{"compound": "gaseous MoCp(allyl)(CO)2⁺", "system": "doublet, cation of: (allyl)dicarbonyl(cyclopentadienyl)molybdenum", "method": "ωB97X-D3(BJ)", "Hirshfeld spin population on the allyl ligand": 0.08, "Hirshfeld spin population ρ_s of each carbonyl": 0.09}